First-principles data

r2SCAN+U gives Sr2CoZrO6 (space group Fm-3m) an avg. Bader charge (Sr) of 1.63 e, an avg. Bader charge (Co) of 1.75 e, an avg. Bader charge (Zr) of 2.58 e and an avg. Bader charge (O) of -1.26 e.

r2SCAN+rVV10 predicts that TaBr2Cl2 (space group Immm) has an avg. Bader charge (Ta) of 2.07 e, an avg. Bader charge (Br) of -0.48 e and an avg. Bader charge (Cl) of -0.55 e.

r²SCAN gives Zr8Co2IrCu (space group C222) an avg. Bader charge (Zr) of 0.88 e, an avg. Bader charge (Co) of -1.53 e, an avg. Bader charge (Ir) of -2.41 e and an avg. Bader charge (Cu) of -1.54 e.

r2SCAN+U predicts that MnPO4·H2O (space group C2/c) has an avg. Bader charge (Mn) of 1.95 e, an avg. Bader charge (H) of 0.65 e, an avg. Bader charge (P) of 3.90 e and an avg. Bader charge (O) of -1.43 e.

r2SCAN+rVV10 gives Cs2PaI5Cl (space group I4mm) an avg. Bader charge (Cs) of 0.85 e, an avg. Bader charge (Pa) of 2.16 e, an avg. Bader charge (I) of -0.63 e and an avg. Bader charge (Cl) of -0.70 e.

r²SCAN gives Ti6In2P (space group P-62m) an avg. Bader charge (Ti) of 0.90 e, an avg. Bader charge (In) of -1.51 e and an avg. Bader charge (P) of -2.35 e.

r²SCAN gives BaAl2O4 (space group Pnma) an avg. Bader charge (Ba) of 1.53 e, an avg. Bader charge (Al) of 2.57 e and an avg. Bader charge (O) of -1.67 e.

r²SCAN gives NaAsF6 (space group Fm-3m) an avg. Bader charge (Na) of 0.93 e, an avg. Bader charge (As) of 3.30 e and an avg. Bader charge (F) of -0.71 e.